Simulation summary

Sn3PdInNi6Sb [Pmm2, orthorhombic] was studied in DFT-r2SCAN, where its computed band gap equals 0.00 eV.
Within MS1, the (001) surface of SrMgAu [Pnma] (17.8 Å film) is found to have a computed band gap of 0.00 eV.
Within DFT-HSE06, the (110) surface of CaAuAgIn [F-43m] (7.3 Å film) is found to have a computed band gap of 0.00 eV.
Within HISS, the (001) surface of Sc3Se2S [Immm, orthorhombic] (film thickness 11.4 Å) is found to have a computed band gap of 0.00 eV.